First-principles data

Within HSE06 on r²SCAN geometries, an O vacancy (charge +1; the missing O was bonded to 2 In and 1 Ga; nearest metals Ga at 1.9 Å, In at 1.9 Å, In at 2.5 Å, Zn at 3.2 Å and In at 3.5 Å) in amorphous InGaZnO4 of low density (5.53 g/cm³) (remark: not checked against measurements; a learned potential made the glass; this form is never the stable one in HSE06) is found to have a standard deviation of the whole ESR pattern from In, Ga and H hyperfine splittings of 110.7 mT, a standard deviation of the whole ESR pattern from In, Ga and H hyperfine splittings (without the nucleus that adds most) of 41.7 mT and a participation ratio of the spin (as a share of a cell of about 170 atoms) of 0.049.